Computed values

* HoTa7O19 (P-6c2): G₀W₀@HSE06 (remark: 4f levels left out) min. E_g^dir (G0W0, HSE06 start) 5.50 eV, E_g^dir − E_g (HSE06+G0W0) 0.00 eV
* monoclinic FeTiO3 (Cc, monoclinic): spin-polarised G₀W₀@HSE06 (with r2SCAN+U's spin-orbit coupling added) CBM spin splitting (G0W0+SOC, HSE06 starting point) 0.00 eV, fundamental gap from one-shot GW on top of HSE06 including spin–orbit effects 1.99 eV, separation between the CBM and the lowest empty d state in spin-orbit-corrected one-shot GW starting from HSE06 0.00 eV